Computed values

Calculations on a Zr-for-vanadium substitution (Zr_{V}) (site 1 of 2) in monoclinic InO₄V (C2/m) (1/4 substitution) with DD-RSH-CAM yield a theoretical maximum gap around the Fermi energy of 3.701 eV, a theoretical energy of the lowest unoccupied state relative to the highest occupied state of 3.701 eV, a total spin moment ms of the cell of 1 μB and a max. atomic spin moment ms of 0.561 μB.
Calculations on a Cd-for-Bi substitution (Cd_{Bi}) (site 2 of 2) in rhombohedral BaBiO₃ (1/6 substitution) with PBEsol yield a DOS within ~0.4 eV of EF of 0.088 states/eV per atom.
With SOGGA, we obtain for Co₁₀IrNi₃ (P3m1) a DOS within ~0.4 eV of EF of 1.074 states/eV per atom, a spin polarization near the Fermi level of -47.84 % and a max. atomic spin moment ms of 1.738 μB.
With r2SCAN+SOC, we obtain for AuLa₃Zn₂ (P4/mmm) a DOS within ~0.2 eV of EF of 0.840 states/eV per atom.
With r2SCAN, we obtain for an Au-for-Pt substitution (Au_{Pt}) in Al₃CoNiPt (P4/mmm) (1/8 substitution) (remark: doubtful: the cells may differ in a second way, such as a distortion that only some of them made, so their differences needn't come from the stated change) a DOS within ~0.4 eV of EF of 0.390 states/eV per atom.
With r2SCAN+SOC, we obtain for a P-for-Se substitution (P_{Se}) in CdCu₂S₂Se₂Sn (Fmm2) (1/8 substitution) (remark: doubtful: it includes the strain energy of another functional's geometry) a ΔE_sub of 1.00 eV.
With r2SCAN, we obtain for Cu2AlGaS4 (C2) a cell volume per atom of 18.5 A^3/atom.
Calculations on an In-for-Zn substitution (In_{Zn}) (next to 4 Se) in ordered Hg₀.₂₅Zn₀.₇₅Se₀.₅Te₀.₅ (P3m1) (1/12 substitution) with MS-B86bl (remark: doubtful: the moment doesn't fit the electron count, so bands are partly filled on this k-mesh) yield a theoretical energy of the lowest unoccupied state relative to the highest occupied state of 0.000 eV.
Calculations on a Ta-for-Hf substitution (Ta_{Hf}) in Ga₉Hf₂Mg (P4/mmm) (1/8 substitution) with MACE-MPA-0 (machine-learned potential) yield a ΔE_sub of 1.29 eV.
Calculations on HfS₃Se₃Sn₂ (R3) with rVV10 yield a bulk modulus of 34 GPa.
With PBEsol, we obtain for the (110) face of NiPtW (I4mm) (9.6 Å thick film) a theoretical band-gap energy of 0.00 eV.
With TM, we obtain for the (100) face of Au₃BaSi (I4mm) (7.0 Å thick film) a DOS within ~0.2 eV of EF of 0.434 states/eV per atom.
With optB88-vdW, we obtain for the (11-20) surface of V2ZnN (R-3m) (5.7 Å film) (remark: doubtful: it includes the strain energy of another functional's geometry) a surface energy per unit area of 2.63 J/m^2.
Calculations on a S-for-P substitution (S_{P}) in CrP (P6̄m2) (12.5% S-doped) with LAK yield a DOS within ~0.4 eV of EF of 0.479 states/eV per atom.
Calculations on ZrTi2PdSi4 (Pm) with r2SCAN yield a DOS within ~0.4 eV of EF of 0.456 states/eV per atom.
With HSE06, we obtain for LaNi3Cu (Imma) a DOS within ~0.4 eV of EF of 0.369 states/eV per atom.
With HSE06, we obtain for a Ba-for-Sr substitution (Ba_{Sr}) in BiLiSr (Pnma) (1/8 substitution) a theoretical maximum gap around the Fermi energy of 1.040 eV and a theoretical energy of the lowest unoccupied state relative to the highest occupied state of 1.040 eV.
With HSE06+D3, we obtain for a free-standing 2D crystal of S₃Sc₂ (P3̄m1) (3-layer slab) an average electron effective mass of 0.72 m0.
With HSE06, we obtain for the (112̄0) face of ordered Sr₀.₅Ca₀.₅CuP (P3̄m1) (8.0 Å thick film) an electron affinity χ of 2.35 eV.
With r2SCAN, we obtain for the (311) face of L12 MnPt₃ (5.8 Å thick film) a theoretical band-gap energy of 0.00 eV.
Calculations on MoNbP₃Ta (Cm) with HSE03+SOC yield a theoretical band-gap energy of 0.00 eV.
Calculations on MgLaRu (P31m) with HSE06 yield a DOS within ~0.4 eV of EF of 0.444 states/eV per atom.
With OFR2, we obtain for Au₂In₃Sb (P4̄m2) a DOS within ~0.4 eV of EF of 0.372 states/eV per atom.
Calculations on a neutral vanadium-site vacancy (v_{V}) (14-fold site) in B₂GeV₅ (I4/mcm) (32-atom supercell, elemental reference states) with r2SCAN yield a ΔEf of 3.53 eV.
With HSEsol, we obtain for a free-standing 2D crystal of NbS₂ (P6̄m2) (3-layer slab) a DOS within ~0.2 eV of EF of 0.742 states/eV per atom.
Calculations on the (100) face of Os₂PuSi₂ (I4/mmm) (6.1 Å thick film) with PBEsol+SOC yield a net magnetization of 0.97 μ_B/atom.
With HSE03, we obtain for the (001) face of As₂CaPd (Cmcm) (9.3 Å thick film) a DOS within ~0.2 eV of EF of 0.464 states/eV per atom.
Calculations on AcI₂O₄Sr₂Y (Amm2) with r2SCAN yield a bulk modulus of 39 GPa.
Calculations on a neutral Fe antisite on the Ge site (Fe_{Ge}) in Fe₅Ge (P3̄m1) (periodic cell with 36 atoms) with PBEsol yield a DOS within ~0.4 eV of EF of 0.866 states/eV per atom, a spin polarization near the Fermi level of -2.77 %, a total spin moment ms of the cell of 63.33 μB and a max. atomic spin moment ms of 2.395 μB.
With MS-PBEl, we obtain for a neutral S vacancy (site 2 of 2) in TiMo3S2Se6 (P3m1) (48-atom cell) a DOS within ~0.4 eV of EF of 0.159 states/eV per atom.
With HSE06, we obtain for the (112̄0) face of B₄TaV (P6/mmm) (4.6 Å thick film) a theoretical band-gap energy of 0.00 eV.
With r2SCAN+D3(BJ), we obtain for the (101̄0) face of AsPt (P6₃/mmc) (10.1 Å thick film) (remark: doubtful) a DOS within ~0.2 eV of EF of 0.542 states/eV per atom.